Computed values

## a-SiO<sub>2</sub> (4.1 OH/nm²), reaction [C4H7O2]* + HfCp(NMe2)3 → NMe2* + [C4H7O2]Hf(C5H5)(NMe2)2 (HfCp(NMe2)3 = (cyclopentadienyl)tris(dimethylamido)hafnium) at a full inhibitor layer of butanoic acid (bound by nPrCOOH + OH* → C4H7O2* + H2O; 3.4 per nm²), less one molecule per cell,, 1.45 nm² cell
rev-vdW-DF2//r2SCAN+rVV10 results
remark: not checked against measurements; a higher saddle may lie on the way; an unconfirmed saddle; one patch of a glass that a learned potential made; the slab has a lower form
transition-state energy (relative to the separated reactants): 0.70 eV
activation barrier (from the adsorbed state): 1.80 eV